Task: estimate the ωB97M-V//r²SCAN+rVV10 result for the reaction Ru(tmm)(CO)3 → RuC7H6O3* (in which the surface's O-H bond parts; Ru(tmm)(CO)3 = tricarbonyl(trimethylenemethane)ruthenium) at a full inhibitor layer of (dimethylamino)trimethylsilane (bound by SiMe3(NMe2) + H* → SiC3H9* + C2H7N; 3.1 per nm²) on hydroxylated (1̄11) surface of monoclinic HfO₂ with terminal and bridging OH coverages of 2.3 and 2.3 nm⁻², respectively (A = 1.31 nm² per cell) (remark: not checked against measurements; a higher saddle may lie on the way).
Answer: E_TS relative to the separated reactants 3.09 eV, E_a from the adsorbed state 3.57 eV and shift of the transition-state energy by the inhibitor, inhibited less uninhibited surface, each at its best site 3.18 eV